First-principles data

The V(Cu)⁰ defect in cubic CrPt₆Cu in No. 225 (32-atom cell, μi = μi(pure element)) was studied in r²SCAN, where its energy of formation equals 1.12 eV.

Within r²SCAN, hexagonal KSrSb in No. 194 is found to have a hole effective mass mh* harmonically averaged over directions of 0.195 m_e.

Within r²SCAN, a (110) film of Zr₂FeIn (thickness ≈ 9 Å, indices referred to the ordered cell) (remark: doubtful) is found to have an electron work function of 4.04 eV.

A neutral Cu interstitial in MgNi2AsO6 in R3 (40-atom cell) was studied in GGA-PBEsol, where its density of states within about 0.4 eV of the Fermi energy equals 0.266 states/eV per atom, its spin polarization P close to the Fermi level equals 60.71 %, its net spin magnetic moment per cell equals 13 μ_B and its highest spin magnetic moment among all atomic sites equals 1.386 μ_B.

Within rVV10, a sheet of NiO2 in R-3m (2 layers) is found to have an energy of cleavage of 0.45 J m⁻².

FeCoPt4Ni6 in Immm was studied in PBEsol+DMFT, where its largest lasting magnetic moment of any d shell in the paramagnetic regime equals 2.703 μ_B and its instantaneous d-shell moment (maximum over sites) equals 2.888 μ_B.

MgIn7La4Pt2Li2 in P1 was studied in GGA-PBEsol (remark: doubtful: the cell and its end members may not have kept one structure), where its ΔH_mix relative to Mg₄La₂PtLi (Amm2) and In₄La₂PtLi (Amm2) equals -11.01 meV per atom.

Within r²SCAN, the Vac(Mg)⁰ defect in rhombohedral MgV₂HfO₆ in No. 146 (supercell size: 40 atoms) is found to have a net spin magnetic moment per cell of 14 μ_B and a highest spin magnetic moment among all atomic sites of 1.639 μ_B.